Simulation summary

SevenNet-l3i5 (machine-learned potential) run on BST 50/50 (Fm-3m) finished: heat of formation = -3.1 eV/atom
MACE-MPA-0 (machine-learned potential) run on ordered SnS0.5Se0.5 (R-3m) finished: heat of formation = -0.4 eV/atom
DFT (PBEsol) run on In2BAlSbAs3 (Cm) finished: heat of formation = 0.1 eV/atom
optB88-vdW run on SrAl2TiO6 (P4/mmm) (remark: doubtful: it includes the strain energy of another functional's geometry) finished: heat of formation = -3.0 eV/atom
DFT (PBE) run on Ru3AuAlB7 (Pm) (remark: doubtful: it includes the strain energy of another functional's geometry) finished: heat of formation = 0.0 eV/atom
DFT (PBE) run on MoReTe4 (P-6m2) (remark: doubtful: it includes the strain energy of another functional's geometry) finished: heat of formation = 0.1 eV/atom
PET-OMAD-S (machine-learned potential) run on ordered Ga0.75Al0.25N (P3m1) finished: heat of formation = -0.8 eV/atom
PET-MAD-S 1.6 (machine-learned potential) run on GeSn2N4 (Pm) finished: heat of formation = 0.1 eV/atom